{"formula": "AlCu4Ti2W", "sg": "#11", "case": "(0 1 0) surface plane, t_film = 8.3 Å", "xc": "rev-vdW-DF2", "average DOS within approximately ±0.2 eV of the Fermi level [states/eV per atom]": 0.704}